formula & space group & method & result \\
\hline
NiRhPd2 & Cm & r2SCAN + SOC & orbital moments (spins along [0.85 0 1], Ni) 0.089 μB; orbital moments (spins along [0.85 0 1], Rh) 0.074 μB; orbital moments (spins along [1 0 −4], Ni) 0.074 μB; orbital moments (spins along [1 0 −4], Rh) 0.070 μB \\
TaMnB3 & Cmcm & r2SCAN + SOC & orbital moments (spins along c, Ta) -0.009 μB; orbital moments (spins along c, Mn) 0.034 μB \\
Ni$_2$Fe & No. 12 & r2SCAN + SOC & orbital moments (spins along [−0.10 0 1], Fe) 0.056 μB; orbital moments (spins along b, Fe) 0.049 μB \\
Al$_4$Co$_2$Mn & No. 166 & r2SCAN + SOC & orbital moments (spins along c, Mn) 0.021 μB; orbital moments (spins along a, Mn) 0.018 μB \\
Rh$_5$Cr$_2$Mo & No. 139 & r2SCAN + SOC & orbital moments (spins along c, Cr) -0.004 μB; orbital moments (spins along a, Cr) 0.005 μB \\
IrBiLi$_2$O$_6$ & No. 146 & r2SCAN + SOC & orbital moments (spins along c, Ir) 0.067 μB; orbital moments (spins along a, Ir) 0.027 μB \\
NiCo$_3$La$_2$As$_4$ & No. 115 & r2SCAN + SOC & orbital moments (spins along c, La) -0.005 μB; orbital moments (spins along a, La) -0.005 μB \\
Pd$_6$NiNb & No. 69 & r2SCAN + SOC & orbital moments (spins along a, Nb) -0.001 μB; orbital moments (spins along a, Ni) 0.050 μB; orbital moments (spins along c, Nb) -0.003 μB; orbital moments (spins along c, Ni) 0.042 μB \\
YMgCo2Ge2 & P-3m1 & r2SCAN + SOC & orbital moments (spins along c, Y) -0.008 μB; orbital moments (spins along c, Co) 0.043 μB; orbital moments (spins along a, Y) -0.013 μB \\
Ni2Pt3Cu4 & C2/m & r2SCAN + SOC & orbital moments (spins along b, Ni) 0.009 μB; orbital moments (spins along [1 0 −0.90], Ni) 0.033 μB \\
RuFeLaGe$_2$ & No. 119 & r2SCAN + SOC & orbital moments (spins along [1 0 0.02], Fe) 0.085 μB; orbital moments (spins along [1 0 0.02], Ru) 0.005 μB; orbital moments (spins along b, Fe) 0.083 μB; orbital moments (spins along b, Ru) 0.006 μB \\
CrNiRh2 & P4/mmm & r2SCAN + SOC & orbital moments (spins along c, Cr) -0.007 μB; orbital moments (spins along c, Rh) 0.058 μB; orbital moments (spins along a, Rh) 0.063 μB \\